Q: What does DFT (r2SCAN) give for BaFe2Ge2 (I4/mmm, no. 139)?
A: The crystallographic density D_x is 6.04 g cm⁻³, the formation energy ΔE_cp relative to the most competing phases is 149 meV atom⁻¹, the crystal binding energy relative to isolated atoms is 4.06 eV per atom and the DOS at E_F is 0.16 per eV per atom.

Q: What does DFT (r2SCAN) give for CrSi3 (C2/m, no. 12)?
A: The crystallographic density D_x is 3.94 g cm⁻³, the formation energy ΔE_cp relative to the most competing phases is 120 meV atom⁻¹, the crystal binding energy relative to isolated atoms is 4.45 eV per atom and the DOS at E_F is 0.16 per eV per atom.

Task: estimate the DFT (r2SCAN) result for Ag2AlSn3Ge3 (Pmma, no. 51).
Answer: crystallographic density D_x 6.09 g cm⁻³, formation energy ΔE_cp relative to the most competing phases 58 meV atom⁻¹ and DOS at E_F 0.11 per eV per atom

Q: What does DFT (r2SCAN) give for InGa2AlO6 (Pna2_1, no. 33)?
A: The crystallographic density D_x is 5.87 g cm⁻³, the formation energy ΔE_cp relative to the most competing phases is 44 meV atom⁻¹ and the crystal binding energy relative to isolated atoms is 5.16 eV per atom.

Q: What does DFT (r2SCAN) give for MnFe4N5 (I4/m, no. 87)?
A: The crystallographic density D_x is 6.35 g cm⁻³, the formation energy ΔE_cp relative to the most competing phases is 192 meV atom⁻¹, the crystal binding energy relative to isolated atoms is 4.63 eV per atom and the DOS at E_F is 0.42 per eV per atom.

Task: estimate the DFT (r2SCAN) result for Ga3Ge2 (C2/c, no. 15).
Answer: crystallographic density D_x 5.55 g cm⁻³, formation energy ΔE_cp relative to the most competing phases 43 meV atom⁻¹, crystal binding energy relative to isolated atoms 3.21 eV per atom and DOS at E_F 0.14 per eV per atom

Q: What does r2SCAN+U give for Cu3NiO5 (P-1, no. 2)?
A: The crystallographic density D_x is 5.89 g cm⁻³ and the formation energy ΔE_cp relative to the most competing phases is 76 meV atom⁻¹.

Task: estimate the DFT (r2SCAN) result for HfTa3Mn3Fe4Zn (P3m1).
Answer: crystallographic density D_x 11.61 g cm⁻³, formation energy ΔE_cp relative to the most competing phases 73 meV atom⁻¹, crystal binding energy relative to isolated atoms 5.09 eV per atom and DOS at E_F 0.75 per eV per atom

Q: What does r2SCAN+rVV10 give for CmPS3 (P2_1/c, no. 14)?
A: The crystallographic density D_x is 5.68 g cm⁻³, the formation energy ΔE_cp relative to the most competing phases is 199 meV atom⁻¹ and the crystal binding energy relative to isolated atoms is 4.50 eV per atom.

Q: What does DFT (r2SCAN) give for FeNi2Cu (P4/mmm, no. 123)?
A: The crystallographic density D_x is 8.83 g cm⁻³, the formation energy ΔE_cp relative to the most competing phases is 74 meV atom⁻¹, the crystal binding energy relative to isolated atoms is 4.48 eV per atom and the DOS at E_F is 0.58 per eV per atom.

Q: What does DFT (r2SCAN) give for HgCoF6 (Fm-3m, no. 225)?
A: The crystallographic density D_x is 4.46 g cm⁻³ and the crystal binding energy relative to isolated atoms is 3.01 eV per atom.

Q: What does DFT (r2SCAN) give for Ag3B2 (P-3, no. 147)?
A: The crystallographic density D_x is 8.63 g cm⁻³, the formation energy ΔE_cp relative to the most competing phases is 130 meV atom⁻¹, the crystal binding energy relative to isolated atoms is 4.07 eV per atom and the DOS at E_F is 0.19 per eV per atom.

Task: estimate the r2SCAN+rVV10 result for 1T-tantalum(IV) sulfide (P-3m1, no. 164) (non-spin-polarized).
Answer: crystallographic density D_x 6.97 g cm⁻³, crystal binding energy relative to isolated atoms 6.02 eV per atom and DOS at E_F 0.489 per eV per atom
Experimentally, TaS2 (1s, P-3m1) has a density of 7.1 g/cm³ (pycnometry). Experimentally, TaS2 (phase not stated) has a cohesive energy of 5.87 eV per atom.

Task: estimate the r2SCAN+rVV10 result for ScHf(CN2)2N (P6_3/mmc, no. 194).
Answer: crystallographic density D_x 4.39 g cm⁻³, formation energy ΔE_cp relative to the most competing phases 143 meV atom⁻¹ and crystal binding energy relative to isolated atoms 6.51 eV per atom

Q: What does DFT (r2SCAN) give for Sc3Ni20P6 (Fm-3m, no. 225)?
A: The crystallographic density D_x is 7.36 g cm⁻³, the formation energy ΔE_cp relative to the most competing phases is 11 meV atom⁻¹, the crystal binding energy relative to isolated atoms is 4.94 eV per atom and the DOS at E_F is 0.41 per eV per atom.

Q: What does r2SCAN+rVV10 give for MgNb2RuSe6 (Pmn21)?
A: The crystallographic density D_x is 6.55 g cm⁻³, the formation energy ΔE_cp relative to the most competing phases is 78 meV atom⁻¹, the crystal binding energy relative to isolated atoms is 4.75 eV per atom and the DOS at E_F is 0.19 per eV per atom.